First-principles data

* Pt6Ag5 in C2/m, (100) surface, 14.7 Å film: vdW-DF-C09 E_vac − EF 5.3 eV
* Sn2VSe6 in P-31m, no. 162, isolated sheet, N = 2 layers: r2SCAN+D3(BJ) E_vac − EF 5.9 eV
* Nb6MoCr in I4/mmm, (100) surface, 4.5 Å film: optPBE-vdW E_vac − EF 4.5 eV
* Ni2Ti2GeSi in Pmc21, no. 26, (1 1 0) facet, 9.7 Å thick: LDA E_vac − EF 5.1 eV
* Sc2ZrZn, (110) film, about 9 Å thick (on the ordered crystal's own axes): GGA-PBEsol E_vac − EF 3.5 eV
* AlScGe in C2/m, no. 12, (1 0 0) facet, 8.2 Å thick: LDA E_vac − EF 3.4 eV
* Yb3Co in Pnma, (100) surface, 10.7 Å film: HSE E_vac − EF 2.7 eV
* HfTiCN in P4/mmm, no. 123, (1 1 0) facet, 4.4 Å thick: GGA-PBEsol E_vac − EF 2.9 eV
* Ga2ZnPdSc4, (11-20)-oriented film, approximately 9 Å thick, {110} in cubic notation: r²SCAN E_vac − EF 3.7 eV
* SrLa2Cu6, (10-10) film, about 13 Å thick ({11-20} on the underlying hexagonal axes), with Li for the outermost Cu: HISS (remark: doubtful) E_vac − EF 3.3 eV
* Y3Pt2AgIn3 in P-62m, (10-10) surface, 20.0 Å film: r²SCAN E_vac − EF 3.5 eV
* Au3Sb2 in R-3m, no. 166, (11-20) facet, 4.0 Å thick: vdW-DF3-opt1 E_vac − EF 4.8 eV
* GaMg3, (111)-oriented film, ~12 Å thick: HISS E_vac − EF 3.8 eV
* GaCoZr4 in P4/mcc, no. 124, (1 1 0) facet, 9.2 Å thick: HSE12s E_vac − EF 3.2 eV
* CrTi2Zr2N5 in I4/mmm, no. 139, (1 1 0) facet, 8.7 Å thick: r²SCAN E_vac − EF 2.5 eV
* Cu4ScLa in P6/mmm, no. 191, (10-10) facet, 11.0 Å thick: rev-vdW-DF2 E_vac − EF 4.2 eV
* AlHfC2 in P4/mmm, no. 123, (1 1 0) facet, 6.8 Å thick: HSE E_vac − EF 4.6 eV
* Rh7Ir2 in P-31m, no. 162, (11-20) facet, 9.3 Å thick: HSE E_vac − EF 4.8 eV
* La2Ni2Zn in Immm, (100) surface, 8.6 Å film: GGA-PBEsol E_vac − EF 3.0 eV
* YAlC in Cmcm, (110) surface, 13.0 Å film: rMS-RPBEl E_vac − EF 3.0 eV
* ScZrSnC in P-6m2, (11-20) surface, 5.0 Å film: HSE E_vac − EF 3.2 eV
* NiO2F in C2221, (110) surface, 4.0 Å film: GGA-PBEsol E_vac − EF 6.1 eV
* GaNbHf2, (110)-oriented film, ~7 Å thick: v2-sregTM E_vac − EF 4.5 eV
* Mg3Y3Zn2Al in P-62m, (10-10) surface, 13.1 Å film: r2SCAN+SOC E_vac − EF 3.2 eV
* AlCu8, (100)-oriented film, thickness ≈ 8 Å, indexed as {110} in the underlying cubic cell, Co substituted for the outermost Cu: r²SCAN (remark: doubtful) E_vac − EF 4.2 eV
* Sn5HgSe6 in C2/m, (010) surface, 18.8 Å film: LDA E_vac − EF 4.5 eV
* AlFe2Mo in Fm-3m, no. 225, (1 1 0) facet, 10.2 Å thick: r²SCAN (remark: not the ground state; doubtful) E_vac − EF 4.5 eV
* Fe3CrSb4 in P-3m1, no. 164, (10-10) facet, 10.2 Å thick: HSEsol (remark: doubtful) E_vac − EF 4.7 eV
* Sn2NbS6, neutral V_Sn in a sheet, 36-atom supercell: GGA-PBEsol E_vac − EF 6.5 eV
* IrRu in P-3m1, no. 164, (10-10) facet, 9.4 Å thick: r2SCAN+rVV10 E_vac − EF 5.2 eV
* PtRhW in Imm2, no. 44, (1 0 0) facet, 5.5 Å thick: GGA-PBEsol E_vac − EF 4.8 eV
* Zr3Ir2RhAl3 in P-62m, (10-10) surface, 6.1 Å film: GGA-PBEsol E_vac − EF 3.7 eV